DFT results

formula & symmetry & case & method & E_vac − E_F [eV] \\
\hline
In1 Pt2 Pu2(110) surface & P4/mbm, no. 127 & terminated by a half layer of Pu over Pt & r2SCAN & 3.2 \\
La5 P4 Se1(010) surface & Immm, no. 71 & terminated by La5 P4 Se1 over La5 P4 Se1 & r2SCAN+rVV10 & 3.0 \\
Au1 In1 Ti1(100) surface & F-43m, no. 216 & terminated by a half layer of Au over TiIn & r2SCAN & 4.3 \\
Bi5 Ir2 O12(001) surface & C2/m, no. 12 & terminated by BiO2 over 2 O & r2SCAN & 5.0 \\
N7 Zr8(110) surface & C2/m, no. 12 & terminated by 2 Zr over 2 N, 2 Zr and 2 N & r2SCAN & 3.4 \\
Co5 Ga1 Y5(001) surface & Cmcm, no. 63 & terminated by YCo over YCo and Y & r2SCAN & 3.1 \\
N5 Y4 Zr1(100) surface & I4/m, no. 87 & terminated by Y over N & r2SCAN & 1.4 \\
Ca1 Mn1 Sn1(101) surface & P4/nmm, no. 129 & terminated by Sn over Mn & r2SCAN & 4.3 \\
Ag2 Cu1 Se4 Sn1(001) surface & I-4, no. 82 & terminated by a half layer of AgCu over 2 Se & r2SCAN+rVV10 & 4.4 \\
Au3 Mg1 Pd4(101) surface & I4/mmm, no. 139 & terminated by Au over Pd and Mg & r2SCAN & 4.8 \\
BaGdCo2O5 & P4/mmm & (100) surface, ending in Co2O3 over BaGdO2 & r2SCAN & 5.1 \\
C2 N1 O3 Zr6(10-1) surface & C2/m, no. 12 & terminated by C2 N1 O3 Zr6 over C2 N1 O3 Zr6 & r2SCAN & 2.1 \\
MgCu2-type ScNi2(100) surface & - & terminated by a half layer of Sc over 2 Ni & r2SCAN & 3.7 \\
SrMgAu2Ga2 & P-3m1 & (10-11) surface, ending in half a plane of Mg over Au & r2SCAN & 3.7 \\
Ni1 Si1 Zr1(100) surface & Pnma, no. 62 & terminated by a half layer of Zr over a half layer of Zr and Ni & r2SCAN & 3.7 \\
Fe3 N1 Pd1(100) surface & Pm-3m, no. 221 & terminated by FePd over Fe2N & r2SCAN & 4.6 \\
Pd2 Si2 Tb1(103) surface & I4/mmm, no. 139 & terminated by Pd over Si & r2SCAN & 4.1 \\
Mn5GeB2 & I4/mcm & (001) surface, ending in 2 Mn over MnB2 & r2SCAN & 3.5 \\
Ag1 As1 Pt1 S2(001) surface & Cmc21, no. 36 & terminated by As over AgPt & r2SCAN & 5.1 \\
Ge2 Ni3(101) surface & Pmma, no. 51 & terminated by Ge over Ni & r2SCAN & 4.7 \\
D88 Zr5Si3(10-10) surface & - & terminated by ZrSi over Zr & r2SCAN & 3.6 \\
C1 Ti2 Tl1(0001) surface & P63/mmc, no. 194 & terminated by Tl over Ti & r2SCAN & 4.3 \\
HfZr2IrAu2Al3 & Amm2 & (100) surface, ending in HfZr2Ir over Au2Al3 & r2SCAN & 4.3 \\
Co1 H5 Zr2(211) surface & P4/ncc, no. 130 & terminated by H over H and H & r2SCAN & 3.9 \\